| formula | theory | remark | lowest hopping diffusion barrier [eV] |
|---|---|---|---|
| single Mo atom adsorbed on the Cu(100) surface at 1/4 ML C coverage | r²SCAN+rVV10 | not checked against measurements; the adatom is metastable, as it's lower once it enters or rearranges the surface; it may sink or react before it hops; the added element's arrangement is assumed | 0.345 |
| a single Ru adatom on Ru(0001) with Ir in a quarter of its top layer | r²SCAN+rVV10 | not checked against measurements; functionals disagree on its spin; the added element's arrangement is assumed | 0.365 |
| Au monomer on Mo(110) | r²SCAN+rVV10 | this method missed its lab check on barriers | 0.236 |
| lone W adatom on W(110) strained biaxially by −1.5% | RPBE | not checked against measurements | 0.906 |